Computed values

When tetragonal ZrCu3Hg5 [#107] is calculated with r2SCAN+rVV10, the enthalpy of formation is 0.0 eV atom⁻¹.
We ran r2SCAN+rVV10 on monoclinic NiTeO4 [#14] and found that its enthalpy of formation is -1.2 eV atom⁻¹.
When tetragonal Rb2Br3ClF2 [#107] is calculated with DFT-r2SCAN, the enthalpy of formation is -1.5 eV atom⁻¹.
We ran r2SCAN+rVV10 on monoclinic lead(II) oxide [#15] and found that its enthalpy of formation is -1.3 eV atom⁻¹. In experiments on PbO (litharge, P4/nmm), the formation enthalpy is -219 kJ/mol (298 K).